Calculated properties

crystal  space group  case  theory  remark  result
CF4 adsorbed on bare anatase TiO2(101)  -  coverage 0.86 per nm², intact  r²SCAN+rVV10  -  net atoms-in-molecules (Bader) charge on the adsorbate -0.01 e; adsorption-induced vacuum level shift -0.22 eV
Sc-doped wurtzite GaN with Sc on 50% of cation sites  -  (0001) film, +2% biaxial strain, one Ga24Sc24N48 SQS  r2SCAN  not checked against measurements  clamped static relative permittivity perpendicular to the c axis 11.66; static dielectric constant along c at fixed strain 18.67
bare Mo(110) versus amorphous Si3N4 with 4.3 NH2 and 4.3 NH per nm²  -  initial uptake of MoCl5 after the inhibitor tris(dimethylamino)(methyl)silane (100 Pa; a full layer wherever it stays), precursor at 10 Pa  transition-state theory on rev-vdW-DF2//r²SCAN+rVV10 (no better than guessing on published processes)  this method missed its lab check on sticking probabilities; first steps on ideal surfaces, not a film's selectivity; one patch of a glass that a learned potential made; the limits are for a further step that takes 1 s or no time; the slab has a lower form; this approach missed its lab check on selectivity; uptake on Mo(110) may be too high; uptake on Si3N4 may be too high  log10 uptake-rate ratio, Mo(110) over Si3N4, at 400 °C (lower bound) -0.8; upper limit of the common logarithm of the uptake rate on Mo(110) divided by that on Si3N4, 400 °C 0.5
the reaction Ru(CH3NC(CH3)NCH2)* → Ru* + CH3NC(CH3)NCH2* on Ru/Si-terminated CsCl-type RuSi(110)  -  -  harmonic transition-state theory on r²SCAN+rVV10//rev-vdW-DF2  the same calculation in rev-vdW-DF2 missed its lab check on barriers; the saddle is mainly another motion than the bond's breaking  log10 of the forward rate constant in s⁻¹ at 200 °C -1.2; log10 of the forward rate constant in s⁻¹ at 300 °C 1.5; log10 of the forward rate constant in s⁻¹ at 400 °C 3.4; lg(k_rev/s⁻¹) at 300 °C, site-normalised, unit coverages 6.7
bare RuO2(110)  -  reaction aniline → NHPh* + H* (by N-H scission), 1.18 nm² cell  RPBE//r²SCAN+rVV10  r2SCAN+rVV10 missed its lab check on barriers; its electronic state is in doubt; r2SCAN+rVV10's magnetism here may be an artefact  barrier height measured from the adsorbed state 0.39 eV; ETS relative to the separated reactants -0.23 eV
clean m-HfO2(001)  -  surface Hf atom (bonded to 6 O; 0.9 Å below the adsorbate-free surface's top heavy atom) beside reacted HCl (split into Cl (on Hf) and H (on O)), adsorbed at a surface density of 0.95 × 10¹⁴ per cm²  PBEsol ΔSCF on r²SCAN+rVV10 geometries  its lab check passed, but had no case like this; the surface is metastable, as it has a lower form; its calibration, in a metal, may not carry over; other products may be lower; less sure for a transition metal in a compound  Hf 4f7/2 core-level binding energy (CLBE, from the surface's pre-adsorption vacuum level, aligned to one measured peak) 21.81 eV
an interstitial N2 molecule in amorphous InGaZnO4 (cooled at 270 K/ps)  -  at a site beside a void where it rests at charge 0 as an N2 molecule, with N bonded to In at 2.49 Å, and N bonded to no metal, Fermi level at the conduction band minimum, against N2 gas  HSE06 (relaxed in HSE06)  a learned potential made the glass; not checked against measurements; without dispersion; one site in one model  charged-state formation energy (q = 0) 1.17 eV
one W atom on free-standing monolayer 1T-PtS2 with two S vacancies, one in each face and as close as they can be  -  at its deepest site  r²SCAN+rVV10  a lower state that displaces an atom of the sheet isn't counted  distance from the sheet's mid-plane 0.18 Å; Bader charge of W 1.50 e; μ_W (Hirshfeld) 0.00 Bohr magnetons; total magnetic moment 0 Bohr magnetons; r_min(W–Pt) 2.31 Å; r_min(W–S) 2.32 Å
a-Al2O3 (7.2 OH/nm²)  -  H2O adsorbed on a full inhibitor layer of acetylacetone (enol) (bound by Hacac + OH* → C5H7O2* + H2O; 3.6 per nm²), supercell area of 1.11 nm²  ωB97M-V//r²SCAN+rVV10  r2SCAN+rVV10 missed its lab check on layers' densities and losses; one patch of a glass that a learned potential made; the slab has a lower form  adsorption energy for molecular (undissociated) adsorption, negative if favourable -0.83 eV
an adatom of H on free-standing monolayer GeS (puckered)  -  -  dielectric-dependent range-separated hybrid r²SCAN  one charge is never the lowest in HSE06 (negative U); such values missed their lab check  trap level Et − Ev (+/0) 2.11 eV; trap depth Ec − Et (+/0) 1.35 eV; ε(+1/0) vs. vacuum -4.03 eV; trap level Et − Ev (0/-) 1.71 eV; trap depth Ec − Et (0/-) 1.75 eV; ε(0/-1) vs. vacuum -4.43 eV
OH- and H-passivated Si(100)-2×1 (one of each per dimer, OH lining one side of the row and H the other)  -  C atom (in C2H4O; bonded to 3 H and C) of reacted MeCHO (inserted into a surface Si-Si bond), adsorbed at a surface density of 0.85 × 10¹⁴ per cm²  r²SCAN ΔSCF on r²SCAN+rVV10 geometries  other products may be lower  C 1s core-level binding energy (CLBE, from the surface's pre-adsorption vacuum level, aligned to one measured peak) 289.36 eV
formation of the MoFCl4⁺/F⁻ ion pair in electron collisions with free MoF2Cl4 molecules  -  -  B2GP-PLYP-D3(BJ)//ωB97X-D3(BJ)  not checked against measurements  thermodynamic energy threshold E_thr at 0 K 8.73 eV
an isolated pair of neutral O and Ag atoms  -  lowest electronic state found  scalar-relativistic r²SCAN  -  splitting between the two lowest-energy electron configurations found (R = 0.25 Å) 0.07 eV; splitting between the two lowest-energy electron configurations found (R = 0.3 Å) 0.85 eV; splitting between the two lowest-energy electron configurations found (R = 0.35 Å) 0.98 eV; splitting between the two lowest-energy electron configurations found (R = 0.4 Å) 0.57 eV; splitting between the two lowest-energy electron configurations found (R = 0.45 Å) 0.64 eV; splitting between the two lowest-energy electron configurations found (R = 0.9 Å) 0.86 eV
gas-phase reaction VO(OiPr)3 + H2O → VO(OH)(OiPr)2 + iPrOH  -  -  r²SCAN-D4//PBE0-D3(BJ)  not checked against measurements  ΔrH(298 K) 18.7 kJ mol⁻¹
Sn-substituted rutile TiO2 (1 Sn_Ti per 8-f.u. cell)  -  (101)-oriented film fully strained on RuO2, P-1 symmetry, axes of the ideal rutile cell  PBEsol on r²SCAN+rVV10 geometries  not checked against measurements; for one orientation of the dopants  a-axis Born effective charge averaged over the Ti atoms 6.41 e; site-averaged b-axis Born effective charge of titanium 6.11 e; Born effective charge along c averaged over all Ti ions 7.38 e; a-axis Born effective charge averaged over the Sn atoms 4.82 e; site-averaged b-axis Born effective charge of tin 4.70 e; Born effective charge along c averaged over all Sn ions 5.24 e
wurtzite OZn  P6_3mc  (Ga_Zn + V_Zn) complex, charge 0, spin 1/2, about C1 symmetry, nucleus: Ga with 4 O at 1.80 to 1.90 Å, part of the defect, 4.77 Å from the atom with the most spin  HSE06  the isotropic part lacks core polarization  gallium-69 contact hyperfine constant -0.76 MHz; ⁶⁹Ga anisotropic hyperfine parameter b (A∥ = a + 2b) 0.15 MHz